At the transition-state theory on r2SCAN+rVV10 level, one Pt adatom at the triangular-microfaceted B step of the Ir(111) surface (remark: this method missed its lab check on barriers; the program warned about an electronic state) shows a jump rate per path over the step edge to the lower terrace at 25 °C of 35000 s⁻¹, a jump rate per path over the step edge to the lower terrace at 100 °C of 1.2e+06 s⁻¹, a jump rate per path over the step edge to the lower terrace at 250 °C of 6.7e+07 s⁻¹ and a jump rate per path over the step edge to the lower terrace at 400 °C of 6.2e+08 s⁻¹.
At the transition-state theory on r2SCAN+rVV10 level, a lone Fe adatom at a step of Mo(110) whose edge runs along a close-packed row (remark: this method missed its lab check on barriers; the slab's magnetism may be an artefact) shows a jump rate per path over the step edge to the lower terrace at 25 °C of 5.1e-05 s⁻¹, a jump rate per path over the step edge to the lower terrace at 100 °C of 0.12 s⁻¹, a jump rate per path over the step edge to the lower terrace at 250 °C of 850 s⁻¹ and a jump rate per path over the step edge to the lower terrace at 400 °C of 110000 s⁻¹.
According to transition-state theory on RPBE, a single Al adatom at a square-microfacet (A-type) step on the Ni(111) surface (remark: the same calculation in r2SCAN+rVV10 missed its lab check on barriers) has a jump rate per path over the step edge to the lower terrace at 25 °C of 120000 s⁻¹, a jump rate per path over the step edge to the lower terrace at 100 °C of 3.7e+06 s⁻¹, a jump rate per path over the step edge to the lower terrace at 250 °C of 1.9e+08 s⁻¹ and a jump rate per path over the step edge to the lower terrace at 400 °C of 1.7e+09 s⁻¹.
According to transition-state theory on r2SCAN+rVV10 with PBEsol's prefactor, a single Co adatom at a square-microfacet (A-type) step on the Pt(111) surface (remark: this method missed its lab check on barriers; the slab's magnetism may be an artefact) has a jump rate per path over the step edge to the lower terrace at 25 °C of 200000 s⁻¹, a jump rate per path over the step edge to the lower terrace at 100 °C of 5.7e+06 s⁻¹, a jump rate per path over the step edge to the lower terrace at 250 °C of 2.5e+08 s⁻¹ and a jump rate per path over the step edge to the lower terrace at 400 °C of 2e+09 s⁻¹.